DFT results

Crystal  System  Theory  Remark  Areal number density of film O to electrode Ti contacts [per nm²]  Length of the shortest contact between oxygen in the film and titanium in the electrode [Å]  Average O(film)–Ti(electrode) contact distance [Å]  Areal number density of film Zr to electrode Ti contacts [per nm²]  Length of the shortest contact between zirconium in the film and titanium in the electrode [Å]  Average Zr(film)–Ti(electrode) contact distance [Å]
a shorted capacitor of tetragonal (P42/nmc) Hf0.5Zr0.5O2 (100) between Ti-ended TiN(111) electrodes  8 cation planes thick, ordered alloy, clamped to the polar phase's lattice, pseudocubic indices, fourfold axis in the plane along the polar phase's long axis, rock-salt TiN strained to fit the film, abrupt single-domain model, at the narrower of its two interfaces  r2SCAN+rVV10  not checked against measurements  22.7  2.08  2.19  13.9  2.88  3.37